Computed values

When the (001) surface of Ba4PbAt4 [C2/m] (10.6 Å film) is calculated with TM, the calculated lowest direct band-gap energy E_dir is 0.488 eV.

We ran LDA+SOC on an atomically thin sheet of YSiTe3 [P-31m] (2 ML) and found that its calculated lowest direct band-gap energy E_dir is 0.891 eV.

We ran HSE on the (010) facet of Al5P3As2 [Cm] (film 3.9 angstroms in thickness) and found that its calculated lowest direct band-gap energy E_dir is 3.023 eV.

When the (11-20) facet of CsRhSe2 [R3m] (film 7.8 angstroms in thickness) is calculated with MS-PBEl, the calculated lowest direct band-gap energy E_dir is 0.806 eV.

When the (110) facet of Rb2PdF3Cl [Amm2] (film 5.3 angstroms in thickness) is calculated with r²SCAN+SOC, the calculated lowest direct band-gap energy E_dir is 1.838 eV.

We ran PBEsol+D3(BJ) on the (001) facet of SrTeO4 [P2/c] (film 10.6 angstroms in thickness) and found that its calculated lowest direct band-gap energy E_dir is 2.074 eV.

When ScAsTe [Pnma] is calculated with WC (remark: doubtful: the gap is so narrow that the bands may be crossed or inverted), the calculated lowest direct band-gap energy E_dir is 0.217 eV.

When Sc2Se2Te [Immm] is calculated with HSE, the calculated lowest direct band-gap energy E_dir is 2.105 eV.

When MgCdTe2 [Cm] is calculated with HSE, the calculated lowest direct band-gap energy E_dir is 2.321 eV.

We ran HSE12 on ScBr3 [R-3] and found that its calculated lowest direct band-gap energy E_dir is 4.822 eV. Experiment gives it an optical gap of 3.5 eV (p to d band edge, approximate, optical absorption).

When AlNbO4 [C2/c] is calculated with r²SCAN, the calculated lowest direct band-gap energy E_dir is 3.311 eV.

When an atomically thin sheet of InGa5Se5S [Cm] (1L) is calculated with HISS, the calculated lowest direct band-gap energy E_dir is 3.287 eV.

When the (001) surface of HfSnO4 [P2/c] (10.5 Å film) is calculated with HISS, the calculated lowest direct band-gap energy E_dir is 5.017 eV.

We ran r²SCAN+rVV10 on the (110) facet of BeTlCl3 [C2/m] (film 6.8 angstroms in thickness) and found that its calculated lowest direct band-gap energy E_dir is 5.127 eV.

We ran r²SCAN on the (010) surface of Ca2ZrSnS6 [P21/c] (10.5 Å film) and found that its calculated lowest direct band-gap energy E_dir is 1.200 eV.

When ScInS3 [P21/m] is calculated with rVV10, the calculated lowest direct band-gap energy E_dir is 1.541 eV.

We ran HSE on the (100) facet of LiBaGaP2 [C2/m] (film 21.6 angstroms in thickness) and found that its calculated lowest direct band-gap energy E_dir is 1.212 eV.

When an atomically thin sheet of Sr2SnI6 [C2/m] (2 ML) is calculated with HSE06+D3, the calculated lowest direct band-gap energy E_dir is 3.357 eV and the directional harmonic mean hole mass ⟨1/m_h*⟩⁻¹ is 1.147 m0.

We ran GGA-PBEsol on the (100) facet of Cd3Hg2S4Se [I-4m2] (film 6.3 angstroms in thickness) and found that its calculated lowest direct band-gap energy E_dir is 1.033 eV.

We ran HSE on In3GaPAs3 [Cm] and found that its calculated lowest direct band-gap energy E_dir is 0.613 eV.

We ran HISS+SOC on the (100) facet of YAgS2 [C2/m] (film 13.0 angstroms in thickness) and found that its calculated lowest direct band-gap energy E_dir is 3.524 eV.

We ran HSE12s on the (11-20) facet of NaLi4NBr2 [R-3m] (film 7.6 angstroms in thickness) and found that its calculated lowest direct band-gap energy E_dir is 2.180 eV.

When the (11-20) facet of HgZn4Se2Te3 [R3m] (film 8.5 angstroms in thickness) is calculated with HISS, the calculated lowest direct band-gap energy E_dir is 2.504 eV.

When the (100) facet of CdZn2STe2 [I-4m2] (film 8.4 angstroms in thickness) is calculated with HISS, the calculated lowest direct band-gap energy E_dir is 2.400 eV.